Calculated properties

| crystal | space group | method | result | observed |
|---|---|---|---|---|
| TlCl2 | I-42m, No. 121 | HSE06 | theoretical band gap 2.7 eV | - |
| CsRbCaSi4 | P21/m, No. 11 | r2SCAN | D_calc 2.84 g/cc; ΔE vs. competing phases 28 meV per atom; atomisation energy per atom 3.41 eV/atom | - |
| ordered Cs0.25Rb0.5K0.25S | C2, No. 5 | derived from G0W0 from HSE06 | one-shot GW bandgap correction ΔEg on top of HSE06 1.48 eV | - |
| NaMnGeF7 | Pnn2, No. 34 | r2SCAN | max. atomic moment 4.20 Bohr magnetons; saturation magnetization 0.00 T; E(lowest non-FM order) − E(FM) -17 meV per magnetic atom | - |
| Na7O2I3 | I4/mmm | HSE06 | theoretical Eg^dir 3.56 eV | - |
| MnGa3O6 | C2/m, No. 12 | r2SCAN | volume per atom 13 A^3/atom | - |
| CuMnO3 | Im-3, No. 204 | r2SCAN | D_calc 5.79 g/cc; ΔE vs. competing phases 344 meV per atom; atomisation energy per atom 4.29 eV/atom; D(EF) 0.42 per eV per atom | - |
| Rb4(O2)Br2 | I4/mmm | r2SCAN+rVV10 | magnetization M 0.0 μB/atom | - |
| BaO·2H2O | P4mm, No. 99 | r2SCAN+rVV10 | volume per atom 9 A^3/atom | - |
| Cu4B12S7 | F4132 | r2SCANh | magnetization M 0.0 μB/atom | - |
| CsFe2O3F | P6322 | r2SCAN | magnetization M 0.0 μB/atom | - |
| Sr2MnOsO6 | P4/mnc, No. 128 | r2SCAN+rVV10 | D_calc 7.15 g/cc; atomisation energy per atom 5.69 eV/atom; D(EF) 0.094 per eV per atom | - |
| RbF3 | R-3m, No. 166 | r2SCAN+rVV10 | modulus of rigidity (G) 13 GPa; modulus of elasticity 35 GPa | - |
| CaBe4O5 | C2, No. 5 | r2SCANh | theoretical Eg^dir 5.96 eV; D_calc 2.84 g/cc; ΔE vs. competing phases 79 meV per atom | - |
| ThCr2Si2-type BaZn2P2 | - | r2SCAN+rVV10 | D_calc 5.23 g/cc; ΔE vs. competing phases 26 meV per atom; atomisation energy per atom 3.36 eV/atom | - |
| MgP2O4F4 | C2/c, No. 15 | r2SCAN+rVV10 | D_calc 2.86 g/cc; ΔE vs. competing phases -8 meV per atom; atomisation energy per atom 5.00 eV/atom | - |
| Cs2ScInSe4 | Fddd, No. 70 | PBE | volume per atom 40 A^3/atom | - |
| Sr2LaAl2NbO9 | P-3m1, No. 164 | r2SCAN | volume per atom 12 A^3/atom | - |
| GdRhBi | F-43m, No. 216 | r2SCAN | bulk modulus B 94 GPa | - |
| Ba2Hg2O3I2 | P-1, No. 2 | LDA | magnetization M 0.0 μB/atom | - |
| La3AgGeS7 | P63, No. 173 | HSE06 | theoretical band gap 2.8 eV | band gap = 2.5 eV (hexagonal) |
| KMnBO3 | P213, No. 198 | r2SCAN+U | volume per atom 14 A^3/atom | - |
| KNaPdF4 | Pmmm | r2SCAN+rVV10 | D_calc 3.77 g/cc; ΔE vs. competing phases 43 meV per atom; atomisation energy per atom 3.77 eV/atom | - |
| Mn7O8(AsO4) | P-4m2, No. 115 | r2SCAN | volume per atom 11 A^3/atom | - |